When electrons in CaYAgSe3 in P21/m is calculated with HSE06 + spin-orbit coupling, the thermopower S with 1e+18 carriers/cm³ at 600 K is -504 uV/K, the thermopower S with 1e+19 carriers/cm³ at 600 K is -308 uV/K and the thermopower S with 1e+20 carriers/cm³ at 600 K is -132 uV/K. When n-type conduction in SrGeOSe2 in P212121, no. 19 is calculated with HSE06 + spin-orbit coupling, the thermopower S with 1e+18 carriers/cm³ at 600 K is -440 uV/K, the thermopower S with 1e+19 carriers/cm³ at 600 K is -248 uV/K, the thermopower S with 1e+20 carriers/cm³ at 600 K is -94 uV/K and the thermopower S with 1e+21 carriers/cm³ at 600 K is -65 uV/K. We ran HSE06 + spin-orbit coupling on holes in Sn2Nb2O7 in C2/m and found that its thermopower S with 1e+18 carriers/cm³ at 600 K is 597 uV/K, its thermopower S with 1e+19 carriers/cm³ at 600 K is 399 uV/K, its thermopower S with 1e+20 carriers/cm³ at 600 K is 210 uV/K and its thermopower S with 1e+21 carriers/cm³ at 600 K is 72 uV/K. We ran r2SCAN + spin-orbit coupling on n-type conduction in MoCa3O6 in C2/m, no. 12 and found that its thermopower S with 1e+18 carriers/cm³ at 600 K is -708 uV/K, its thermopower S with 1e+19 carriers/cm³ at 600 K is -510 uV/K, its thermopower S with 1e+20 carriers/cm³ at 600 K is -317 uV/K and its thermopower S with 1e+21 carriers/cm³ at 600 K is -149 uV/K. We ran r2SCAN + spin-orbit coupling on n-type conduction in D024 Pt3Hf in P63/mmc, no. 194 (remark: The undoped crystal's own electrons and holes change the coefficient by 10 μV/K or more up to 10²¹ per cm³ at 300 K, up to 10²¹ at 600 K and up to 10²¹ at 900 K, and the second set's often at heavier doping and lower temperature too. Those values hang on the overlap, and on giving electrons and holes the same relaxation time. HSE06 gives these bands no gap) and found that its thermopower S with 1e+18 carriers/cm³ at 600 K is -10 uV/K, its thermopower S with 1e+19 carriers/cm³ at 600 K is -10 uV/K, its thermopower S with 1e+20 carriers/cm³ at 600 K is -11 uV/K and its thermopower S with 1e+21 carriers/cm³ at 600 K is -14 uV/K. We ran r2SCAN + spin-orbit coupling on hole-type charge carriers in SnCu2BaS4 in P3121, no. 152 (remark: The undoped crystal's own electrons and holes change the coefficient by 10 μV/K or more up to 10¹⁹ per cm³ at 900 K, and the second set's often at heavier doping and lower temperature too. Those values, of which some even have their sign reversed, hang on the gap, and on giving electrons and holes the same relaxation time. r2SCAN usually makes a gap too narrow. HSE06 gives these bands a gap of 1.60 eV) and found that its thermopower S with 1e+18 carriers/cm³ at 600 K is 626 uV/K, its thermopower S with 1e+19 carriers/cm³ at 600 K is 434 uV/K, its thermopower S with 1e+20 carriers/cm³ at 600 K is 245 uV/K and its thermopower S with 1e+21 carriers/cm³ at 600 K is 101 uV/K. We ran HSE06 + spin-orbit coupling on hole-type charge carriers in NiPt2Ge in Fmmm, no. 69 and found that its thermopower S with 1e+18 carriers/cm³ at 600 K is 29 uV/K, its thermopower S with 1e+19 carriers/cm³ at 600 K is 29 uV/K, its thermopower S with 1e+20 carriers/cm³ at 600 K is 34 uV/K and its thermopower S with 1e+21 carriers/cm³ at 600 K is 58 uV/K. When hole-type charge carriers in AlSr2BaO4F in I4/mcm, no. 140 is calculated with r2SCAN + spin-orbit coupling, the thermopower S with 1e+18 carriers/cm³ at 600 K is 755 uV/K, the thermopower S with 1e+19 carriers/cm³ at 600 K is 556 uV/K, the thermopower S with 1e+20 carriers/cm³ at 600 K is 359 uV/K and the thermopower S with 1e+21 carriers/cm³ at 600 K is 168 uV/K.